Computed values

NF3 on a-HfO2 with 6.7 F per nm², undissociated, 0.84 molecules/nm² / HSE06-D3//r²SCAN+rVV10 (remark: not checked against measurements; one small patch, and a learned potential made the glass; the surface is metastable, as it has a lower form; at best metastable, as a reacted form is lower in r2SCAN+rVV10) / binding energy to the surface (negative if bound): -0.40 eV